Formula; Symmetry; Case; Method; Remark; Result
HfAg3; P4/nmm; neutral Ag vacancy (site 2 of 3), 32-atom cell, Hf-rich; DFT-PBEsol; -; formation energy 0.70 eV
HfVF₆; Fm-3m, no. 225; Nb on the vanadium site (Nb_{V}), 1 in 4; DD-PBE0; doubtful: a missing or small moment may come from starting with too little spin, or none; net spin moment of the cell 6 μB